Simulation summary

wurtzite AlN alloyed with Ga and La at 8.33% and 8.33% of the cation sites, respectively, stress-free, single Al$_{40}$Ga$_{4}$La$_{4}$N$_{48}$ special quasirandom structure, collective polarization reversal through the hexagonal-BN-like intermediate
functional: DFT (r2SCAN)
remark: not checked against measurements
barrier height for polarization switching: 309.9 meV per formula unit
ΔE between final and initial polarization states, E$_{final}$ − E$_{initial}$, with dopants kept on their original sites: 4.4 meV per formula unit
half of the polarisation reversal 2P_s along the c-axis: 127.5 μC cm⁻²

w-ZnO with 2.08% Se on the anion sublattice, free of stress, Zn$_{48}$O$_{47}$Se per cell, easiest unconstrained route found for 180° polarization switching in 48 formula units
functional: DFT (r2SCAN)
remark: not checked against measurements
barrier height for polarization switching: 57.7 meV per formula unit

wurtzite AlN alloyed with Zn and Hf at 16.7% and 16.7% of the cation sites, respectively, (0001) epitaxial film, +1% biaxial strain, alloy modeled by one Al$_{32}$Zn$_{8}$Hf$_{8}$N$_{48}$ SQS, polarization reversal of 48 formula units along the lowest path found without constraints
functional: r2SCAN+rVV10
remark: not checked against measurements
barrier height for polarization switching: 70.5 meV per formula unit

HfO$_{2}$:Sr (Pca2₁, 6.25% cation-site substitution, 3.12% of O sites vacant for charge balance), (001) epitaxial film, +2% biaxial strain, alloy modeled by one Hf$_{30}$Sr$_{2}$O$_{62}$ SQS, polarization reversal of 32 formula units along the lowest path found without constraints
functional: HSE06 on r2SCAN+rVV10 geometries
remark: not checked against measurements; the path passes a structure below both polar states
barrier height for polarization switching: 29.5 meV per formula unit

Y/Ta co-substituted Pca2₁ Hf$_{0.5}$Zr$_{0.5}$O$_{2}$ (Y on 6.25% of cation sites, Ta on 6.25% of cation sites), (001) epitaxial film, -2% biaxial strain, alloy modeled by one Hf$_{14}$Zr$_{14}$Y$_{2}$Ta$_{2}$O$_{64}$ SQS, polarization reversal of 32 formula units along the lowest path found without constraints
functional: DFT (r2SCAN)
remark: not checked against measurements; the path passes a structure below both polar states
barrier height for polarization switching: 32.8 meV per formula unit

polar orthorhombic (Pca21) ZrO$_{2}$ with Ti on 12.5% of the cation sites, (001) film with ε$_{xx}$ = ε$_{yy}$ = -2% in the film plane, one Zr$_{28}$Ti$_{4}$O$_{64}$ SQS supercell, homogeneous reversal, former spacer layers carrying the polarization afterwards and former polar layers acting as spacers
functional: r2SCAN+rVV10
remark: not checked against measurements
barrier height for polarization switching: 48.6 meV per formula unit
ΔE between final and initial polarization states, E$_{final}$ − E$_{initial}$, with dopants kept on their original sites: 0.4 meV per formula unit
half of the polarisation reversal 2P_s along the c-axis: 62.2 μC cm⁻²

Pca2₁ Hf$_{0.5}$Zr$_{0.5}$O$_{2}$ with 3.12% Y on cation sites and 1.56% F on anion sites, 0 GPa, one Zr$_{16}$Hf$_{15}$YO$_{63}$F quasirandom supercell, spatially uniform +P to −P switching, cross-plane oxygen motion through Pbcm
functional: DFT (PBEsol)
remark: not checked against measurements
barrier height for polarization switching: 148.8 meV per formula unit
ΔE between final and initial polarization states, E$_{final}$ − E$_{initial}$, with dopants kept on their original sites: 0.5 meV per formula unit
half of the polarisation reversal 2P_s along the c-axis: 66.1 μC cm⁻²

Hf$_{0.5}$Zr$_{0.5}$O$_{2}$:Sr (Pca2₁, 3.12% cation-site substitution, 1.56% of O sites vacant for charge balance), (111) layer under equibiaxial strain of -2%, one Zr$_{16}$Hf$_{15}$SrO$_{63}$ special quasi-random cell, domain-wall-free polarization reversal through the tetragonal phase
functional: DFT (PBEsol)
remark: not checked against measurements; the tetragonal structure is distorted
barrier height for polarization switching: 51.0 meV per formula unit
ΔE between final and initial polarization states, E$_{final}$ − E$_{initial}$, with dopants kept on their original sites: 37.6 meV per formula unit
half of the polarisation reversal 2P_s along the c-axis: 52.7 μC cm⁻²

Hf$_{0.5}$Zr$_{0.5}$O$_{2}$:Er (Pca2₁, 6.25% cation-site substitution, 1.56% of O sites vacant for charge balance), (111) film with ε$_{xx}$ = ε$_{yy}$ = 0% in the film plane, one Hf$_{15}$Zr$_{15}$Er$_{2}$O$_{63}$ SQS supercell, homogeneous reversal, former spacer layers carrying the polarization afterwards and former polar layers acting as spacers
functional: r2SCAN+rVV10
remark: not checked against measurements
barrier height for polarization switching: 48.5 meV per formula unit
ΔE between final and initial polarization states, E$_{final}$ − E$_{initial}$, with dopants kept on their original sites: 15.6 meV per formula unit
half of the polarisation reversal 2P_s along the c-axis: 48.9 μC cm⁻²
projection of the spontaneous electric polarisation onto the film normal: 28.4 μC cm⁻²

wz-ZnO with a cation-site Be concentration of 8.33%, (0001) epitaxial film, -3% biaxial strain, alloy modeled by one Zn$_{44}$Be$_{4}$O$_{48}$ SQS, polarization reversal of 48 formula units along the lowest path found without constraints
functional: DFT-LDA
remark: not checked against measurements
barrier height for polarization switching: 76.3 meV per formula unit

polar orthorhombic (Pca21) HfO$_{2}$ with Ce on 12.5% of the cation sites, (001) layer under equibiaxial strain of 0%, one Hf$_{28}$Ce$_{4}$O$_{64}$ special quasi-random cell, domain-wall-free polarization reversal through the tetragonal phase
functional: DFT (r2SCAN)
remark: not checked against measurements
barrier height for polarization switching: 63.1 meV per formula unit
ΔE between final and initial polarization states, E$_{final}$ − E$_{initial}$, with dopants kept on their original sites: 3.6 meV per formula unit
half of the polarisation reversal 2P_s along the c-axis: 46.7 μC cm⁻²

Hf$_{0.5}$Zr$_{0.5}$O$_{2}$:Sr (Pca2₁, 6.25% cation-site substitution, 3.12% of O sites vacant for charge balance), (001)-oriented film at 0% epitaxial strain, biaxial, one Hf$_{15}$Zr$_{15}$Sr$_{2}$O$_{62}$ special quasirandom structure, uniform switching through the Pbcm phase, oxygen ions passing through the cation planes
functional: DFT (r2SCAN)
remark: not checked against measurements
barrier height for polarization switching: 142.0 meV per formula unit
ΔE between final and initial polarization states, E$_{final}$ − E$_{initial}$, with dopants kept on their original sites: 0.7 meV per formula unit
half of the polarisation reversal 2P_s along the c-axis: 63.6 μC cm⁻²

wurtzite GaN with Lu on 33.3% of the cation sites, (0001) film at +2% biaxial strain, one quasi-random Ga32Lu16N48 cell, lowest unconstrained path found for polarization reversal in 48 formula units
functional: DFT (PBEsol)
remark: not checked against measurements
barrier height for polarization switching: 63.0 meV per formula unit

Ca/W co-substituted Pca2₁ HfO$_{2}$ (Ca on 6.25% of cation sites, W on 6.25% of cation sites), zero external stress, single Hf$_{28}$Ca$_{2}$W$_{2}$O$_{64}$ SQS cell, lowest-lying free (unconstrained) switching path found, 32-f.u. cell
functional: DFT (PBEsol)
remark: not checked against measurements
barrier height for polarization switching: 35.1 meV per formula unit

wurtzite AlN alloyed with Sr and Sn at 8.33% and 8.33% of the cation sites, respectively, stress-free, single Al$_{40}$Sr$_{4}$Sn$_{4}$N$_{48}$ special quasirandom structure, collective polarization reversal through the hexagonal-BN-like intermediate
functional: DFT (PBEsol)
remark: not checked against measurements
barrier height for polarization switching: 263.4 meV per formula unit
ΔE between final and initial polarization states, E$_{final}$ − E$_{initial}$, with dopants kept on their original sites: 10.9 meV per formula unit
half of the polarisation reversal 2P_s along the c-axis: 125.9 μC cm⁻²

polar orthorhombic (Pca21) ZrO2 with Sc on 6.25% of the cation sites and H on 3.12% of the anion sites, stress-free, one quasi-random Zr30Sc2O62H2 cell, uniform polarization reversal with oxygen crossing the cation planes, through Pbcm
functional: DFT-LDA
remark: not checked against measurements
barrier height for polarization switching: 124.7 meV per formula unit
ΔE between final and initial polarization states, E$_{final}$ − E$_{initial}$, with dopants kept on their original sites: -0.1 meV per formula unit
half of the polarisation reversal 2P_s along the c-axis: 65.2 μC cm⁻²

wurtzite AlN alloyed with Be and Ge at 25% and 25% of the cation sites, respectively, zero external stress, single Al$_{24}$Be$_{12}$Ge$_{12}$N$_{48}$ SQS cell, lowest-lying free (unconstrained) switching path found, 48-f.u. cell
functional: DFT-LDA
remark: not checked against measurements
barrier height for polarization switching: 94.8 meV per formula unit

ZrO$_{2}$ (orthorhombic, Pca21, polar) with 1.56% of the anions replaced by N and 1.56% by H, tetragonal-phase-mediated homogeneous ferroelectric switching, Zr$_{32}$O$_{62}$NH supercell, zero external stress
functional: DFT (r2SCAN)
remark: not checked against measurements
barrier height for polarization switching: 38.2 meV per formula unit
ΔE between final and initial polarization states, E$_{final}$ − E$_{initial}$, with dopants kept on their original sites: 2.0 meV per formula unit
half of the polarisation reversal 2P_s along the c-axis: 50.3 μC cm⁻²

Hf$_{0.5}$Zr$_{0.5}$O$_{2}$:Zn (Pca2₁, 3.12% cation-site substitution, 1.56% of O sites vacant for charge balance), (001) layer under equibiaxial strain of -2%, one Zr$_{16}$Hf$_{15}$ZnO$_{63}$ special quasi-random cell, domain-wall-free polarization reversal through the tetragonal phase
functional: DFT-LDA
remark: not checked against measurements
barrier height for polarization switching: 42.2 meV per formula unit
ΔE between final and initial polarization states, E$_{final}$ − E$_{initial}$, with dopants kept on their original sites: 12.0 meV per formula unit
half of the polarisation reversal 2P_s along the c-axis: 57.0 μC cm⁻²

La/Ta co-substituted Pca2₁ HfO$_{2}$ (La on 6.25% of cation sites, Ta on 6.25% of cation sites), (001) epitaxial film, -2% biaxial strain, alloy modeled by one Hf$_{28}$La$_{2}$Ta$_{2}$O$_{64}$ SQS, polarization reversal of 32 formula units along the lowest path found without constraints
functional: DFT (PBEsol)
remark: not checked against measurements
barrier height for polarization switching: 32.4 meV per formula unit

polar orthorhombic (Pca21) Hf0.5Zr0.5O2 with Mg on 6.25% of the cation sites and compensating vacancies on 3.12% of the O sites, (111) film at -2% biaxial strain, one quasi-random Hf15Zr15Mg2O62 cell, uniform polarization reversal through the tetragonal structure
functional: DFT (r2SCAN)
remark: not checked against measurements; the tetragonal structure is distorted
barrier height for polarization switching: 24.6 meV per formula unit
ΔE between final and initial polarization states, E$_{final}$ − E$_{initial}$, with dopants kept on their original sites: 14.5 meV per formula unit
half of the polarisation reversal 2P_s along the c-axis: 43.6 μC cm⁻²

w-AlN with 2.08% P on the anion sublattice, Al$_{48}$PN$_{47}$ cell relaxed to zero stress, spatially uniform P reversal passing through the layered hexagonal configuration
functional: HSE06 on r2SCAN+rVV10 geometries
remark: not checked against measurements
barrier height for polarization switching: 243.8 meV per formula unit

o-Hf$_{0.5}$Zr$_{0.5}$O$_{2}$ (Pca2₁, polar), (101) film with ε$_{xx}$ = ε$_{yy}$ = 0% in the film plane, one Hf$_{16}$Zr$_{16}$O$_{64}$ SQS supercell, homogeneous reversal, former spacer layers carrying the polarization afterwards and former polar layers acting as spacers
functional: DFT (r2SCAN)
remark: not checked against measurements; another path to the same state is lower
barrier height for polarization switching: 55.8 meV per formula unit

polar orthorhombic (Pca21) HfO2 with Sc on 6.25% of the cation sites and compensating vacancies on 1.56% of the O sites, (111) film at +1% biaxial strain, one quasi-random Hf30Sc2O63 cell, uniform polarization reversal with the polar and spacer layers swapping roles
functional: DFT (PBEsol)
remark: not checked against measurements; another path to the same state is lower
barrier height for polarization switching: 87.8 meV per formula unit